First-principles data

| Formula | Case | Theory | Remark | Ionization potential (IP) [eV] |
|---|---|---|---|---|
| ordered HfSe₁.₅Te₀.₅ | nanosheet, in-plane strain: +2.4%, biaxial | PBE+SOC | - | 4.86 |
| TlGaS₂ | nanosheet, in-plane strain: -1%, biaxial | PBEsol | doubtful | 6.43 |
| SnPtSe₄ | nanosheet | LDA | - | 5.71 |
| CdSeMoO₆ | nanosheet, in-plane strain: +1%, biaxial | HSE06@PBE | - | 9.65 |
| HfS₂ | nanosheet | rev-vdW-DF2 | - | 6.59 |
| GaTe | nanosheet, in the GaSe lattice | r2SCAN | - | 4.66 |
| WMoSe4 | sheet, +1.5% uniaxial strain in its plane, at right angles to a shortest lattice vector, other dimensions held | PBE | - | 5.24 |
| As2Se3 | sheet, on the lattice of As2S3 | PBEsol | - | 4.97 |
| InS | nanosheet | PBE | - | 6.36 |
| ordered W₀.₅Mo₀.₅S₂ | nanosheet, uniaxial strain εxx = -0.75%, x ∥ shortest lattice vector | PBEsol | - | 5.85 |
| Bi₂In₂As₃Br₃ | nanosheet | LDA | doubtful | 5.61 |
| TiSnS₄ | nanosheet, uniaxial strain εxx = +1.5%, x ∥ shortest lattice vector | PBE | - | 6.49 |
| GeSb₂Se₂Te₂ | nanosheet, in-plane strain: +0.75%, biaxial | PBE | doubtful | 5.78 |
| ordered MoS₀.₅Se₁.₅ | nanosheet | HSE06@PBE | doubtful | 5.39 |
| MoWTe₃S | nanosheet | rev-vdW-DF2 | - | 4.90 |
| PbSn3O4 | sheet, +1.2% uniaxial strain along a shortest lattice vector | LDA | doubtful | 4.88 |
| Ga3Se2S | sheet, +1.5% biaxial strain in its plane | AM05 | - | 5.78 |
| InGaSSe | nanosheet, in-plane strain: +3%, biaxial | PBE+D3(BJ) | doubtful | 6.07 |
| ordered GaSe₀.₅S₀.₅ | nanosheet, in-plane strain: +2%, biaxial | r2SCAN | - | 6.17 |
| In2TeSe | sheet | PBE+D3(BJ) | doubtful | 4.96 |
| ordered InSe₀.₇₅S₀.₂₅ | nanosheet, in-plane strain: +2.4%, biaxial | SCAN | doubtful | 6.10 |
| GeSSe | nanosheet | MS2 | doubtful | 6.26 |
| ordered WTe₀.₅Se₁.₅ | nanosheet | HSE06@PBE | doubtful | 5.32 |
| BiSbI6 | sheet | PBE | - | 6.34 |